Compound; System; Functional; Remark; Result
a-In–Ga–Zn–O with cation ratio In:Ga:Zn = 1:1:2; "Zn atom (neighbours O at 1.96, 1.98 and 2.03 Å; H at 1.73 Å; nearest metal Ga at 2.75 Å; 1.73 Å from the defect) at interstitial H (charge -1; as H on metal; nearest metals Zn at 1.7 Å, In at 2.0 Å, In at 2.8 Å, Zn at 3.1 Å and Ga at 3.4 Å)"; HSE06 on r²SCAN geometries; "such values missed their lab check; a learned potential made the glass; usually not the lowest form at this charge"; "⁶⁷Zn quadrupole coupling C_Q (eQV_zz/h) -13.5 MHz; quadrupole asymmetry parameter η 0.47"
in-plane migration of the substitutional S plus Al-site vacancy pair along the Σ3 (112)[1-10] symmetric tilt boundary of NiAl with the CsCl structure; -; RPBE; "not checked against measurements; may depend on the cell's width; the defect's lowest form includes an antisite, and might come apart"; defect formation energy at the boundary minus that of the same defect in bulk NiAl -0.59 eV